| formula | space group | case | functional | remark | surface energy σ [J m⁻²] | observed |
|---|---|---|---|---|---|---|
| Cd2Zn3S3Se2 | R3m | (11-20) slab, 5.9 Å film | PET-OMat-S (machine-learned potential) | - | 0.3 | - |
| BaZrFe4P4 | C2/m | (010) surface, 3.8 Å film | DFT-PBE | doubtful | 1.4 | - |
| rocksalt cadmium(II) oxide | - | (001) slab, 11.6 Å film | DFT (LDA) | - | 0.8 | CdO (Fm-3m): mean surface energy = 0.5 J/m² (rough surface enthalpy from heat of dissolution of powder, heat of solution calorimetry) |
| TaWO4 | Cmmm | (100) slab, 7.0 Å film | DFT-PBEsol | - | 1.5 | - |
| rocksalt niobium(IV) carbide | - | (110) slab, 6.3 Å film | DFT-PBE | doubtful: it includes the strain energy of another functional's geometry | 3.0 | NbC (Fm-3m): mean surface energy = 2.35 J/m² |
| FeB-type YPt | Pnma | (010) surface, 9.0 Å film | DFT-PBEsol | - | 1.5 | - |
| Na2ClBr | R-3m | (11-20) slab, 15.9 Å film | PBE+D4 | doubtful: it includes the strain energy of another functional's geometry | 0.4 | - |
| B2 ruthenium monoaluminide | - | (110) slab, 6.4 Å film | DFT-PBEsol | doubtful: it includes the strain energy of another functional's geometry | 2.5 | - |
| RbNaHI | P4mm | (110) slab, 9.2 Å film | PBE+D3(BJ) | doubtful: it includes the strain energy of another functional's geometry | 0.2 | - |
| Ga2PAs | C2/m | (100) slab, 6.6 Å film | MACE-MPA-0 (machine-learned potential) | - | 0.8 | - |
| SeS (selenium monosulfide) | P4/mmm | (001) slab, 13.7 Å film | DFT (LDA) | - | 0.2 | - |
| TiMoAl4 | C2/m | (001) slab, 12.1 Å film | DFT-PBEsol | - | 1.9 | - |
| ilmenite-type magnesium metastannate | - | (0001) slab, 4.8 Å film | rigid-ion Morse (force field) | - | 0.9 | - |
| monoclinic InGaO3 | - | (001) slab, 5.9 Å film | SevenNet-l3i5 (machine-learned potential) | - | 1.0 | - |
| D023 ZrAl3 | I4/mmm | (100) surface, 6.0 Å film | SevenNet-0 (machine-learned potential) | - | 1.6 | - |
| B2NP | R3m | (11-20) slab, 7.3 Å film | DFT-PBE | - | 0.5 | - |